Simulation summary

Sn_Si in free-standing monolayer WSi₂N₄ was studied in hybrid DFT (HSE06) (remark: an unsure charge correction; such values missed their lab check), where its trap level E_t − E_v (2-/-) equals 1.66 eV, its trap depth E_c − E_t (2-/-) equals 0.97 eV and its absolute (-1/-2) transition level (vacuum level = 0) equals -3.82 eV. A freestanding 2.9 nm (110) film of molybdenum [Im3̄m, cubic] (slab of 13 atomic layers, ordered H adlayer (7.1 atoms/nm²) on the top surface) was studied in RPBE on rescaled r²SCAN geometries (remark: this method missed its lab check on elements' work functions), where its work function Φ averaged over both faces equals 4.40 eV. Within DFT (r2SCAN), Fe at an interstitial site in zincblende SiGe (ordered alloy, total magnetic moment 3 μB for q = +1 and 2 μB for q = 0) (remark: such barriers missed their lab check, and real ones can be far lower) is found to have a Marcus-theory energy barrier to electron capture, initial charge +1 of 0.83 eV and an E_b (Marcus), hole capture, q = 0 of 0.00 eV. Within RPBE, GB diffusion of As in the Σ5 (210)[001] symmetric tilt GB of fcc Cu (remark: the same calculation in r2SCAN missed its lab check) is found to have a substitutional arsenic energy relative to the most stable arsenic state there of 0.00 eV, a ΔE(As_Cu–V_Cu) vs. the lowest-energy As configuration there of 0.34 eV and an As interstitial(cy) energy relative to the As ground-state configuration there of 0.28 eV. Within RPBE//rev-vdW-DF2, BH₃* on F-precovered Ir(111), 13.6 F nm⁻² (1.03 nm² of surface per periodic cell) (remark: the same calculation in rev-vdW-DF2 missed its lab check on clean surfaces) is found to have an E_ads (negative if bound) of 0.12 eV. Within DFT (r2SCAN), the 18 Zn atoms in amorphous 1:2:1 indium-gallium-zinc oxide (pristine, quenched model 2) (remark: such values missed their lab check; a learned potential made the glass) is found to have an avg. ⁶⁷Zn QCC magnitude (C_Q, all sites) of 21.6 MHz, a mean absolute ⁶⁷Zn quadrupolar coupling constant C_Q over the 11 sites coordinated by 4 O atoms of 20.0 MHz and a mean absolute ⁶⁷Zn quadrupolar coupling constant C_Q over the 7 sites coordinated by 5 O atoms of 24.2 MHz. Within unimolecular rate theory on ωB97M(2)//PBE0-D3(BJ), gaseous CH2CHCHCH2 (10 Pa diluted in 100 Pa N₂) (remark: the same calculation in ωB97M-V missed its lab check on main-group rates; faster routes may be missing) is found to have a log k upper limit (base 10, k in s⁻¹) for total one-step unimolecular decomposition at 100 °C of -41.7, a log k upper limit (base 10, k in s⁻¹) for total one-step unimolecular decomposition at 200 °C of -29.2, a log k upper limit (base 10, k in s⁻¹) for total one-step unimolecular decomposition at 300 °C of -21.0 and a log k upper limit (base 10, k in s⁻¹) for total one-step unimolecular decomposition at 400 °C of -15.2. Within r²SCAN ΔSCF on HSE06 geometries, an N atom (bonded to 2 Si at 1.64 to 1.66 Å with an angle of 117°; 2.7 Å from the defect's centre; 3.5 Å into the amorphous Si3N4 from the interface at the Ga face (0001) of GaN) at an N vacancy (charge +1; 5.1 Å into the amorphous Si3N4 from the interface at the Ga face (0001) of GaN) in a stack of Si3N4 on the polar faces of GaN (remark: atoms' shifts narrowly missed their lab check; one small model of the interface; includes a wider rearrangement of the stack; atoms move off their sites; includes this model's interface dipole) is found to have a ΔE_B(N 1s) with respect to the mean E_B inside the GaN without the defect of -1.42 eV.